Simulation summary

reaction N₂H₄* → NH₂NH* + H* on Ru(0001) precovered with 1.3 hfac per nm², 1.59 nm² cell, hfac: hexafluoroacetylacetonate
functional: optB88-vdW//rev-vdW-DF2
remark: the same calculation in rev-vdW-DF2 missed its lab check on clean surfaces' barriers; the clean surface's cell may differ in width
energy of the transition state less that on the clean surface, both relative to the gas: -0.47 eV

the reaction Rh(acac)(cod)* → Rh(cyclo[CH2CH2CHCHCH2CHCHCH])(acac)* + H* on Rh(211) precovered with 4.5 Si per nm², 1.78 nm² cell, acac: acetylacetonate, cod: 1,5-cyclooctadiene
functional: optB88-vdW//rev-vdW-DF2
remark: the same calculation in rev-vdW-DF2 missed its lab check on clean surfaces' barriers; the clean surface was searched harder than the layer; it binds differently on the clean surface
energy of the transition state less that on the clean surface, both relative to the gas: 0.84 eV

Mo((CH₃)₃CN)2Cl₂* -> Mo(CH₃C(CH₂)(CH₃)N)((CH₃)₃CN)Cl₂* + H* on Mo(110) with 14.3×10¹⁴ Al cm⁻² preadsorbed, surface cell area 1.75 nm²
functional: optB88-vdW//rev-vdW-DF2
remark: the same calculation in rev-vdW-DF2 missed its lab check on clean surfaces' barriers; the clean surface was searched harder than the layer
energy of the transition state less that on the clean surface, both relative to the gas: 3.07 eV

the reaction Al(CH3)3F* → Al(CH3)3* + F* on Al-terminated Al3Ta(110) precovered with 8.6 C per nm², 1.4 nm² cell
functional: optB88-vdW//rev-vdW-DF2
remark: the same calculation in rev-vdW-DF2 missed its lab check on clean surfaces' barriers; the layer has a lower arrangement that the search missed; the surface itself rearranges; counts from the reactant's rearranged layer; may include a further rebuilding of the surface; the clean surface's value is doubtful; further bonds break past the saddle
energy of the transition state less that on the clean surface, both relative to the gas: -0.69 eV